Computed values

According to PBEsol on r2SCAN geometries, an additional platinum atom in the amorphous Ru72B28 matrix (relaxed from the largest voids, mean over sites) (remark: not checked against measurements; a learned potential made the glass) has a solution energy referenced to bulk Pt of 0.81 eV.